clean Ru(0001), reaction MoCl5 → MoCl4* + Cl* at a full inhibitor layer of bis(dimethylamino)dimethylsilane (bound by SiMe2(NMe2)2 → SiC6H17N2* + ½ H2; 1.9 per nm²), less one molecule per cell,, at a gas pressure of 10 Pa, in a 1.57 nm² simulation cell; transition-state theory on optB88-vdW//r2SCAN+rVV10 (remark: not checked against measurements; the product can fall back, so it assumes a further step that takes 1 s; with estimated vibrations); log10 of the net rate per site in s⁻¹ at 250 °C, for this reaction in the absence of competing ones: 2.7; log10 of the net rate per site in s⁻¹ at 400 °C, for this reaction in the absence of competing ones: 2.2; log10 of the net rate per site in s⁻¹ at 550 °C, for this reaction in the absence of competing ones: 2.0